Simulation summary

Calculations on one F atom replacing one O atom in a-InGaZnO4 at a reduced density of 5.24 g/cm³ (O site with Zn–O = 2.00 Å and In–O = 2.04, 2.05 Å before defect formation) with r2SCAN meta-GGA (remark: a learned potential made the glass; not checked against measurements; one site in one model) yield a reaction energy of filling the O vacancy (negative if favourable) (from ½F2, charge 0 when empty and +1 when filled, Fermi level at the conduction band minimum) of -4.28 eV and a reaction energy of filling the O vacancy (negative if favourable) (from ½F2, charge +2 when empty and +1 when filled, Fermi level at the conduction band minimum) of -4.10 eV.